Simulation summary

Formula	Symmetry	Case	Method	Remark	Result
GeSbS₃	R3m	-	HSE03+SOC	-	N(E) within ~0.2 eV of EF 0.620 states/eV per atom
NiAg₃In₂	Pm	constrained to the AuAg₃In₂ lattice	DFT-PBEsol	-	N(E) within ~0.2 eV of EF 0.387 states/eV per atom; unscreened plasma energy averaged over polarisation directions 5.333 eV; directionally averaged resistivity–mean free path product 13.17 10⁻¹⁶ Ω m²
Nb₅Mo	Cmmm	-	r2SCAN+SOC	-	N(E) within ~0.2 eV of EF 1.223 states/eV per atom
MnFe₂In	Fm3̄m	-	PBEsol+SOC	not the ground state	N(E) within ~0.2 eV of EF 1.303 states/eV per atom; highest spin magnetic moment among all atomic sites 2.690 μ_B; largest single-atom μ_orb (magnitude) 0.085 μ_B
Zr₃Se₅Te	P3m1	-	r2SCAN+rVV10	-	N(E) within ~0.2 eV of EF 0.150 states/eV per atom
TiWRhAl₃	Amm2	-	GAM	-	N(E) within ~0.2 eV of EF 0.622 states/eV per atom
WFe₂	Fd3̄m	-	DFT-PBEsol	-	N(E) within ~0.2 eV of EF 1.298 states/eV per atom; spin polarization ratio near the Fermi energy 14.46 %; highest spin magnetic moment among all atomic sites 1.034 μ_B
CaCdAl₄	F4̄3m	-	hybrid DFT (HSE06)	-	N(E) within ~0.2 eV of EF 0.472 states/eV per atom
Ni3Al2Bi	P-6m2	-	DFT (LDA)	-	N(E) within ~0.2 eV of EF 0.404 states/eV per atom
Nb3CrC4	Pm-3m	+2% biaxial strain in the (001) plane, other dimensions held	AM05	-	N(E) within ~0.2 eV of EF 0.367 states/eV per atom; spin polarization ratio near the Fermi energy 1.70 %; highest spin magnetic moment among all atomic sites 2.118 μ_B; elastic strain energy 19.82 meV per atom; mean in-plane stress σ∥ (positive = tensile) 14.29 GPa
VMoSe₃Te	P3m1	-	HSE06+D3(BJ)	-	N(E) within ~0.2 eV of EF 0.086 states/eV per atom; spin polarization ratio near the Fermi energy 49.18 %; highest spin magnetic moment among all atomic sites 1.240 μ_B
In₂AgSn₂	P3̄m1	-	r2SCAN+D3(BJ)	-	N(E) within ~0.2 eV of EF 0.337 states/eV per atom
Ru2NiAl3	P-3m1	+4.5% biaxial strain in the (0001) plane	vdW-DF3-opt2	-	N(E) within ~0.2 eV of EF 0.257 states/eV per atom; elastic strain energy 60.21 meV per atom; mean in-plane stress σ∥ (positive = tensile) 15.46 GPa
MoCu6Al	P4/mmm	-	rev-vdW-DF2	-	N(E) within ~0.2 eV of EF 0.365 states/eV per atom
HfAu₄	I4/m	-	HISS	-	N(E) within ~0.2 eV of EF 0.167 states/eV per atom
ZrTiPt₂Cu₂In₂	P4̄m2	-	WC	-	N(E) within ~0.2 eV of EF 0.430 states/eV per atom
SrMgSn₂Al	I4̄m2	-	DFT (r2SCAN)	-	N(E) within ~0.2 eV of EF 0.314 states/eV per atom; unscreened plasma energy averaged over polarisation directions 4.240 eV; intraband plasma energy for polarisation parallel to the basal plane 3.217 eV; unscreened plasma frequency along c 5.764 eV; directionally averaged resistivity–mean free path product 22.75 10⁻¹⁶ Ω m²; bulk resistivity × MFP, basal plane 35.11 10⁻¹⁶ Ω m²
TaZrCrMo₃	R3m	constrained to the HfZrCrMo₃ lattice	DFT-PBEsol	-	N(E) within ~0.2 eV of EF 0.683 states/eV per atom
CaNiCuSi	P6̄m2	-	hybrid DFT (HSE06)	-	N(E) within ~0.2 eV of EF 0.361 states/eV per atom
Zr₅Te	C2/m	-	BLYP	-	N(E) within ~0.2 eV of EF 1.074 states/eV per atom
alpha-titanium	-	-	hybrid DFT (HSE06)	-	N(E) within ~0.2 eV of EF 0.564 states/eV per atom; average band velocity magnitude at EF 4.224 10⁵ m/s
YZrZnCd	I4/mmm	-	DFT-PBEsol	-	N(E) within ~0.2 eV of EF 0.946 states/eV per atom
NbCuAl	P4/nmm	-	WC	-	N(E) within ~0.2 eV of EF 0.565 states/eV per atom
Y₄As₃Sb	Cmmm	-	DFT (r2SCAN)	-	N(E) within ~0.2 eV of EF 0.086 states/eV per atom